Within PBEsol at r2SCAN's lattice, a defect pair of a C substitutional on N and a N-site vacancy in 2H-AlN (charge 0, Cs symmetry, atom: the defect's C, with 4 Al as neighbours) is found to have a highest local vibrational mode (LVM) frequency with only this atom allowed to move of 789 cm-1. the reaction CH2CHCH2* → CH2CHCH* + H* on Ni/Si-terminated NiSi(010) (axes b < a < c) was studied in rev-vdW-DF2 (remark: this method missed its lab check), where its E$_{TS}$ − E$_{IS}$, with the adsorbed reactant as initial state equals 0.71 eV. Vacancy-mediated migration of Nb in tungsten carbide (W$_2$C) in P-31m (on W's site, paired with a vacancy of W) was studied in r2SCAN (remark: not checked against measurements; activation energies built on it missed their lab check), where its activation energy for migration in three dimensions equals 3.07 eV and its highest saddle-point energy for solute jumps, relative to the most stable solute–vacancy pair equals 2.95 eV. Within CCSD(T)//ωB97X-D3(BJ), the gas-phase dissociation OsOCl4 → OsOCl3 + Cl (remark: not checked against measurements; some of this molecule's thresholds have a large triples correction) is found to have a bond dissociation energy (BDE) at 0 K of 2.37 eV.